With derived from the RPA on the spins' coupling (on r2SCAN+U's orbitals), we obtain for ordered Sr0.25Ca0.75CrO2 (space group P4/mmm) a RPA energy of the ferromagnetic state relative to the most stable antiparallel order of 333 meV per magnetic atom. Calculations on Fe2OF4 (space group P21/c) with derived from the RPA on the spins' coupling (on r2SCAN+U's orbitals) yield a RPA energy of the ferromagnetic state relative to the most stable antiparallel order of 140 meV per magnetic atom. Calculations on NiAl2Cl8 (nickel tetrachloroaluminate) (space group C2/c) with derived from the RPA on the spins' coupling (on r2SCAN+U's orbitals) (remark: too small to rank the orders) yield a RPA energy of the ferromagnetic state relative to the most stable antiparallel order of 0.0 meV per magnetic atom. With derived from the RPA on the spins' coupling (on r2SCAN+U's orbitals), we obtain for Mo(NH3)4O(OH)·2H2O (space group Cm) a RPA energy of the ferromagnetic state relative to the most stable antiparallel order of 380 meV per magnetic atom. With derived from the RPA on the spins' coupling (on r2SCAN+U's orbitals), we obtain for Sr2YFe3O8 (space group P4/mmm) a RPA energy of the ferromagnetic state relative to the most stable antiparallel order of 252 meV per magnetic atom.